Simulation summary

gas-phase dissociative electron attachment e⁻ + Ta(NtBu)Cl3 → Ta(NtBu)Cl2 + Cl⁻ | r2SCAN-D4//ωB97X-D3(BJ) (remark: not checked against measurements) | thermochemical threshold energy at 0 K 1.40 eV
the gas-phase ion-pair formation e⁻ + CClI3 → CI3⁺ + Cl⁻ + e⁻ | PBE0-D3(BJ)//ωB97X-D3(BJ) (remark: not checked against measurements) | thermochemical threshold energy at 0 K 6.68 eV